DFT results

formula	space group	case	functional	remark	result
bismuth selenobromide (BiSeBr)	Pmn2<sub>1</sub>	-	r²SCAN+D4	-	magnetization M 0.00 μ_B/atom
RhSi2P2	P21/c	-	r²SCAN	-	ΔH<sub>f</sub> -0.37 eV atom⁻¹
GeNSr<sub>3</sub>	Pm-3m	-	r²SCAN, for the best-conducting or the mean polarisation	-	lowest plasmon energy ħω_p (highest-conductivity or averaged polarization) 6.66 eV
NbTcTe	F-43m	-	r²SCAN	-	average volume per atom 19.9 A^3/atom
CaPPd<sub>5</sub>	P4/mmm	-	r²SCAN	-	average volume per atom 16.1 A^3/atom
LaRuSi<sub>2</sub>	P2<sub>1</sub>/m	-	r²SCAN	-	line resistivity at 8 nm linewidth and 300 K (square cross-section, r2SCAN) 58.2 micro-ohm cm
F<sub>5</sub>H<sub>4</sub>Na<sub>9</sub>	Pmmn	-	DD-r²SCANH	-	calculated band gap E<sub>g</sub> 7.92 eV
BiF<sub>6</sub>NaRb<sub>2</sub>	Fm-3m	-	r²SCAN	-	ΔH<sub>f</sub> -2.83 eV atom⁻¹
CClLa<sub>2</sub>N<sub>3</sub>	Cmmm	-	r²SCAN	without LO-TO splitting	ω<sub>max</sub>(Γ) 2091 1/cm
Pb2ZrTiO6	R3	-	HSE	-	calculated band gap E<sub>g</sub> 3.87 eV
PdSn4	Im-3m	-	r²SCAN	-	magnetization M 0.00 μ_B/atom
CuKS	Pnma	element: Cu	harmonic phonons in HSE06 (as a correction to r²SCAN's)	-	minimum Γ-point optical mode frequency with the HSE06 hybrid functional (imaginary modes negative) 28 1/cm; highest zone-centre mode wavenumber from HSE06 neglecting LO/TO splitting 412 1/cm; phonon ω<sub>min</sub> over cell-doubling q (HSE06, < 0 if imaginary) 20 1/cm; frequency of the most unstable phonon mode in HSE06 (negative, or 0 if all modes are stable) 0 1/cm; upper limit of the phonon spectrum calculated with HSE06 420 1/cm; HSE06 mean phonon frequency ⟨ω⟩ 155 1/cm